Calculated properties

Q: What does r2SCAN+rVV10 give for a free-standing (010) film of 7 cation layers cut from β (C2/m) Ga2O3 (indexed on a 12.2 × 3.0 × 5.8 Å cell, bare) (remark: not checked against measurements; it may have no barrier to the lower form; only metastable)?
A: The E_surf (mean of both faces) is 1.94 J/m2, the energy relative to the bulk β (C2/m) phase is 597.0 meV per cation, the E − E_min (E_min: lowest energy found for this film) is 31 meV per cation and the absolute value of the vacuum-level discontinuity across the film is 0.19 eV.

Q: What does r2SCAN+rVV10//rev-vdW-DF2 give for the (011) surface of Rh2Si in Pnma (outer planes as cut: Si2/Rh2/Rh2/Rh2 at depths of 0.0/0.1/1.1/1.4 Å, axes: 5.5 × 3.9 × 7.4 Å) (remark: not checked against measurements)?
A: The E_surf is 2.74 J/m2.

Q: What does r2SCAN on r2SCAN+rVV10 geometries give for an M-phase (P21/c) Hf0.5Zr0.5O2 (101) film with 12 layers of metal ions and vacuum on both sides (alternately stacked hafnium and zirconium planes, uncoated) (remark: not checked against measurements)?
A: The E_surf (mean of both faces) is 1.77 J/m2, the energy with respect to the bulk monoclinic (P21/c) phase is 379.2 meV per cation and the absolute value of the vacuum-level discontinuity across the film is 0.01 eV.

Task: estimate the one-shot HSE06 on r2SCAN+rVV10 orbitals and geometries result for a freestanding ZrO2 membrane with (001) faces and 6 cation layers, derived from the polar oIII polymorph (Pca2_1) (P ∥ c, F⁻(ads) on the P+ face and H⁺(ads) on the P− face, 1 of each per 27 Å² cell) (remark: not checked against measurements).
Answer: E_surf (mean of both faces, relative to the crystal and free HF at 0 K) 1.08 J/m2, energy above the monoclinic bulk (space group P21/c), with HF referenced to the free molecule at 0 K 361.1 meV per cation and relative energy of the parent bulk polymorph, referenced to bulk monoclinic P21/c 62.4 meV per cation

Q: What does PBEsol on r2SCAN+rVV10 geometries give for a free-standing (110) film of 6 cation layers cut from tetragonal (P42/nmc) HfO2 (indexed on a 3.6 × 3.6 × 5.2 Å cell, 2×1 cell, bare, held to its symmetry) (remark: not checked against measurements; keeps its phase only while its symmetry is held)?
A: The E_surf (mean of both faces) is 1.92 J/m2, the energy with respect to the bulk monoclinic (P21/c) phase is 655.2 meV per cation and the absolute value of the vacuum-level discontinuity across the film is 0.00 eV.

Task: estimate the LDA on r2SCAN+rVV10 geometries result for a free-standing slab model of the anatase (I41/amd) TiO2 (101) surface containing 4 cation layers ((2×1) cell, 4 HF(ads)/39 Å² on each side) (remark: not checked against measurements).
Answer: E_surf (mean of both faces, relative to the crystal and free HF at 0 K) -1.39 J/m2 and E_ads per HF on the clean slab (negative if exothermic) -1.309 eV

Task: estimate the RPBE on rescaled PBEsol geometries result for the (110) surface plane of nickel disilicide (NiSi2) (fluorite structure, unreconstructed, terrace ending in a whole Si-Ni-Si layer, vicinal to (111), second lowest-energy edge termination in PBEsol at midway chemical potentials, whose least coordinated atom is Ni with 4 neighbours, with 1 fewer Si atom per period than the crystal and its terraces would have) (remark: not checked against measurements).
Answer: E_surf (chemical potentials midway between the pure elements' limits) 1.45 J/m2